Simulation summary

According to MACE-MPA-0 (machine-learned potential), AlTiSi in Pm has a formation energy referenced to the Cmcm phases of TiSi2 and TiAl2 of -3.133 meV atom⁻¹.